Calculations on wurtzite AlN with Mg on 25% of the cation sites and Ta on 12.5% of the cation sites ((0001) film at -2% biaxial strain, one quasi-random Al30Mg12Ta6N48 cell) with LDA (remark: the same calculation in r2SCAN+rVV10 missed its lab check) yield an ordinary component of the high-frequency dielectric tensor, E ⊥ c of 5.12 and an ε_∞,∥ of 5.55.

Calculations on Si-terminated C54 TiSi2(011) with a flat, clean surface (cut with its top layer 1.04 Å above the next (Si) layer, primitive surface cell, with a the shortest axis and c the longest) with r2SCAN yield a Δd_12/d_12 of -17.0 %.

With r2SCAN+rVV10//rev-vdW-DF2, we obtain for (CH₃)₃CN on Mo(321) (surface cell area 1.67 nm²) (remark: not checked against measurements; a forced packing, past saturation) an adlayer formation energy per adsorbate at 4.8 nm⁻², from CH₄(g), NH₃(g) and H₂(g) of 1.95 eV and an adlayer formation energy per adsorbate at 5.4 nm⁻², from CH₄(g), NH₃(g) and H₂(g) of 2.45 eV.

Calculations on H_i near the SiO₂/Si₀.₅Ge₀.₅(001) interface, Si₀.₅Ge₀.₅ strained to Si (d = 1.8 Å from interface 1 into a-SiO₂, bonding: 1 Si (q = +1), 1 Si (q = -1)) with TASK (remark: one site in one model; shallow levels aren't counted) yield a stable charge state at the VBM of Si₀.₅Ge₀.₅ of 0.00 e and an equilibrium charge state with E_F at the conduction band edge of Si₀.₅Ge₀.₅ of -1 e.

With r2SCAN+rVV10//rev-vdW-DF2, we obtain for EtCp adsorbed on Ni-terminated δ-Ni2Si(100) (axes b < a < c) (remark: the same calculation in rev-vdW-DF2 missed its lab check) a ΔE_f [CH₄(g)/H₂(g) reference] of 6.09 eV.

With r2SCAN on HSE06 geometries, we obtain for N on O's site in HfSiO4 in I41/amd (charge +2, spin 1/2, about C1 symmetry, nucleus: Si with 4 O at 1.60 to 1.77 Å, 2.57 Å from the atom with the most spin) (remark: a lower, rearranged state exists) a Voronoi spin population of the atom of 0.011 electrons.

With r2SCAN+rVV10, we obtain for the band of the bend of GeH bonded to three Ge (6 modes per cell) at the reacting site after the step Ge-H* + Hf(NMe2)4 → Ge-Hf(NMe2)3* + HNMe2 on Ge(100)-(2×1), with one H on each dimer atom (1.3 nm² cell) (remark: the product may have lower forms) a minimum harmonic wavenumber among the band's modes of 548 1/cm and a harmonic frequency ω of the band's highest-frequency mode of 582 1/cm.

Calculations on Si₃N₄(101̄0) (β phase, clean surface + 4.5 adsorbed HCl per nm²) (1.32 nm² surface cell) with RPBE//r2SCAN+rVV10 (remark: a rebuilt layer, which a real surface needn't reach) yield a ΔE_vac vs. the unmodified surface (referenced to the potential deep in the slab) of -0.46 eV.

With transition-state theory on optB88-vdW//r2SCAN+rVV10, we obtain for the reaction [C4H9S]* + Hf(NEtMe)4 → NEtMe* + [C4H9S]Hf(NEtMe)3 (Hf(NEtMe)4 = tetrakis(ethylmethylamido)hafnium) at a full inhibitor layer of butanethiol (bound by BuSH + OH* → C4H9S* + H2O; 3.3 per nm²), less one molecule per cell, on amorphous HfO2 with 6.7 OH per nm² (1.19 nm² cell, gas at 10 Pa) (remark: not checked against measurements; an unconfirmed saddle; one patch of a glass that a learned potential made; the separated products may be too high; with estimated vibrations) a log10(net TOF / s⁻¹) at 150 °C, without competing reactions of -15.1, a log10(net TOF / s⁻¹) at 250 °C, without competing reactions of -11.6 and a log10(net TOF / s⁻¹) at 350 °C, without competing reactions of -9.4.

With r2SCAN + Landauer transport, we obtain for Ti at the Σ11 (113)[1-10] symmetric tilt grain boundary in fcc Ir (substituting for Ir, 1.17 solute atoms per nm²) (remark: this method missed its lab check on pure metals' clean boundaries; the solute hardly binds there; the solute's site lies off the boundary plane; may not be converged) a solute-induced increase in specific grain boundary resistance of 0.084 fΩ m², a RA of 0.368 fΩ m², an average probability of electron reflection of 42.9 % and a Landauer conductance per unit area of 1.164 ×10¹⁵ S/m².

With r2SCAN + T-matrix and Boltzmann transport, we obtain for Cu at the Si position in 4H-SiC (4H polytype, 1×10²⁰ cm⁻³ neutral defects on hexagonal Si sites, 3 unpaired electrons each, orientational average) (remark: this method missed its lab check; leaves out scattering by the defect's spin or reorientation) a κ_L reduction at room temperature of 54 % and a defect contribution to the thermal resistivity at room temperature of 2.7 m K/kW.

With ωB97M-V//r2SCAN+rVV10, we obtain for the reaction Ga* + 3 F* + 3 H(Me2amd)(g) → Ga vacancy + Ga(Me2amd)3(g) + 3 HF(g) (Me2amd = N,N'-dimethylacetamidinate) at a top Ga atom (originally bonded to 3 F and 2 O) on fluorinated β-Ga₂O₃(010) with 11.6 F/nm² (1.37 nm² surface cell) (remark: r2SCAN+rVV10 missed its lab check on which materials etch; the surface is metastable, as it has a lower form) an overall reaction energy per atom removed of 5.01 eV.

With r2SCAN, we obtain for F on O's site in amorphous In-Ga-Zn oxide (In:Ga:Zn = 1:1:2) (charge +1, as a fluoride ion, with F bonded to Zn at 2.10 Å, In at 2.16 Å, In at 2.30 Å) (remark: a learned potential made the glass) a highest harmonic LVM wavenumber of the defect in a rigid host of 348 1/cm and a QTAIM charge of that F atom of -0.80 e.

Calculations on Si–Sn bond cleavage in SiF₃-SnH₃ (a cluster model of SiGeSn) by F⁻ in aqueous solution (explicit solvation by 3 further H2O, 1 mol dm⁻³ etchant, by an associative mechanism) with r2SCAN-D4/SMD//B3LYP-D4 (remark: this method missed its lab check; rough, as its top isn't a saddle) yield a Δ‡G at 25 °C (greatest increase from the reactants or any preceding local minimum) of 26.3 kJ mol⁻¹ and a log10 of the per-bond transition state theory rate in s⁻¹ at 25 °C in 1 M etchant of 8.2.

Calculations on the removal of one surface atom as ZnCl2(g) on hydroxylated wurtzite ZnO(0001), with 5.6 bridging OH per nm², after adsorbing 1.8 HCl per nm² (1.08 nm² cell) with r2SCAN+rVV10 (remark: not checked against measurements; a rebuilt layer, which a real surface needn't reach; an upper bound; the polar slab has an unscreened field) yield a removal energy of the most easily removed site found, with surface species providing any ligands of 5.11 eV.

With HISS, we obtain for H interstitial near the Si₄O₅N₂–Si(001) interface (0.5 Å from interface 2 into the Si, q = +1: bonded to 1 N, q = -1: bonded to 1 Si) (remark: one site in one model; shallow levels aren't counted; its depth differs with its charge) a preferred charge state for a Fermi level at the Si valence-band edge of 1 e and a stable charge state at the Si CBM of -1 e.